Within PBE0, Ba3SrO4 (barium strontium oxide) (space group Pm-3m, cubic) is found to have a DFT-PBE0 energy gap E_g of 4.20 eV.